First-principles data

low-cristobalite SiO₂(101) with 4.9 single silanol groups per square nanometre, reaction O-InCl2* + Sb(SiMe3)3 → O-InCl(Sb(SiMe3)2)* + SiMe3Cl (ligand swap with a co-reactant; following O-H* + InCl3 → O-InCl2* + HCl; the grafted In is bonded to one O and one OH of the surface), 1.63 nm² cell by transition-state theory on ωB97M-V//r²SCAN+rVV10 (remark: not checked against measurements) => log10 of the rate constant in s⁻¹ from the adsorbed state at 100 °C -3.2, log10 of the rate constant in s⁻¹ from the adsorbed state at 200 °C 0.1, log10 of the rate constant in s⁻¹ from the adsorbed state at 300 °C 2.3, log10 of the rate constant in s⁻¹ from the adsorbed state at 400 °C 3.8
an extra O atom in amorphous NbN, mean over cells, most stable site half filled in equilibrium with ideal triplet O2 gas by r2SCAN (remark: not checked against measurements; a most stable site has a host atom moved to another place, and a lower one may have been missed; a cell of the glass isn't fully settled; a learned potential made the glass) => log₁₀ P (gas pressure P in bar) at 25 °C -132.8, log₁₀ P (gas pressure P in bar) at 100 °C -104.3, log₁₀ P (gas pressure P in bar) at 400 °C -53.8
HfZrO4 (Pc), vacancy of O next to a vacancy of Zr, on the O site with 1 Hf + 2 Zr neighbours at a mean 2.11 Å, net spin 0 μB at charge 0 and 1 μB at charge -1 by HSE06 (remark: one charge is never the lowest (negative U)) => acceptor ionization energy (0/−1) 1.68 eV, trap depth Ec − Et (0/−1) 3.94 eV
Si₄O₅N₂/Si(001) interface with a nearby nitrogen vacancy, 3.0 Å into the amorphous Si4O5N2 from interface 2, at a site bonded to 3 Si by HSE06 (remark: one site in one model; the defect moves or rebonds away from this site; its rebonding leaves an atom further out short of a bond; this method missed its lab check) => effective Hubbard correlation energy U of the defect at charge 0 0.04 eV
V_N–H complex near the SiO₂/polar GaN interface, 3.9 Å into the GaN from interface 1, the Ga face, (0001), of GaN against SiO2 by r2SCAN (remark: one site in one model; not checked against measurements) => binding energy (positive if bound) relative to interstitial H 4.8 Å into the GaN, Fermi level at the CBM of GaN 2.12 eV
amorphous 3:1:1 indium-gallium-zinc oxide, O atom (bonded to 3 In and 1 Ga; 3.98 Å from the defect) at interstitial H (charge +1; as a hydroxyl; nearest metals Zn at 2.4 Å, Zn at 2.4 Å, In at 2.7 Å, In at 2.9 Å and Ga at 3.0 Å) by HSE06 on r²SCAN geometries (remark: such values missed their lab check; a learned potential made the glass) => ¹⁷O C_Q -1.80 MHz
a-Ga-Zn-O (cation ratio Ga:Zn = 1:5), Zn atom (neighbours O at 1.89, 1.94 and 1.98 Å; nearest metal Zn at 2.65 Å; 1.91 Å from the defect) at an O vacancy holding one H (charge 0; as H on metal; the missing O was bonded to 4 Zn; nearest metals Zn at 1.9 Å, Zn at 2.0 Å, Zn at 2.1 Å, Zn at 2.4 Å and Zn at 3.6 Å) by HSE06 on r²SCAN geometries (remark: not checked against measurements; a learned potential made the glass; the isotropic part lacks core polarization; this form is never the stable one in HSE06) => a_iso(⁶⁷Zn) 180 MHz, principal ⁶⁷Zn HFCC (smallest in magnitude) 169 MHz, intermediate-magnitude principal value of the ⁶⁷Zn hyperfine tensor 171 MHz, largest-magnitude principal component of the zinc-67 hyperfine interaction 201 MHz
the gas-phase reaction MoCp2 + Si(NH2)(OSiH3)3 → MoH(NHSi(OSiH3)3)Cp2, second reactant: a molecular model of an amino group on oxide; surface modeled: silicon oxynitride by r²SCAN-D4//ωB97X-D3(BJ) (remark: not checked against measurements) => activation enthalpy ΔH‡ at 298 K for the singlet pathway from isolated reactants 20.5 kJ mol⁻¹
a-Ga-Zn-O (cation ratio Ga:Zn = 1:1), O atom (bonded to 2 Ga and 2 Zn at 1.88 to 2.11 Å), defect-free, quenched sample 4 by HSE06 on r²SCAN geometries (remark: such values missed their lab check; a learned potential made the glass) => ¹⁷O C_Q 2.89 MHz
Pd substituting for Cu at the (211) twin boundary in θ-CuAl2, one solute atom per 0.74 nm² by RPBE (remark: not checked against measurements) => change in ideal work of separation per segregant atom, Rice-Wang thermodynamic model, segregant remaining at its as-fractured site (negative if embrittling) 0.05 eV
H-covered Si(110) with one adatom bound to each topmost Si, etch step H2O2(g) → H2O (near the surface, with no covalent bond to it) + O (on the site's own Si and its neighbour H), with the surface's Si-H (the named bond) parted (the first reaction of H2O2 near the Si-H end group's bond of (*Si)(*SiH)2SiH), 1.25 nm² cell by r²SCAN+rVV10 (remark: not checked against measurements) => ΔE_ads prior to reaction (< 0 when bound) -0.22 eV, product energy minus the sum of the isolated reactant energies -4.49 eV
tetragonal barium titanium oxide (P4mm, No. 99), Cu-on-Ti substitution by r²SCAN with HSE06 band edges (remark: the perfect host is probably unstable at 0 K; not converged with the cell's size; less sure for a partly filled d or f shell; a charge may not be stable; the host's gap is unsure; this method missed its lab check) => trap level Et − Ev (+1/0) 0.43 eV, donor ionization energy (+1/0) 2.87 eV